Formula & Symmetry & Case & Functional & Remark & Principal ¹¹B hyperfine value (smallest in size) [MHz] & Principal ¹¹B hyperfine value (middle in size) [MHz] & Principal ¹¹B hyperfine value (largest in size) [MHz] & Core-polarization part of the isotropic ¹¹B hyperfine coupling [MHz] \\
\hline
BN & F-43m & Mn on B's site, charge +2, spin 1, about Td symmetry, nucleus: B with 4 N at 1.55 to 1.57 Å, 4.44 Å from the atom with the most spin, mean of 12 alike & HSE06 hybrid DFT & in a test radical the isotropic part was over 25% off the all-electron value & 0.01 & 0.10 & 0.91 & -0.03 \\